DFT results

Compound	Symmetry	System	Theory	E_surf [J/m^2]
TaGa2	Cmcm	(151) surface	r2SCAN	1.73
(210)-oriented ErGa₂Sm₂ surface	#127	-	r2SCAN	1.30
Al2SeO6	Pnnm	(101) surface	r2SCAN	1.02
LaYO3	Ibca	(111) surface	r2SCAN	0.84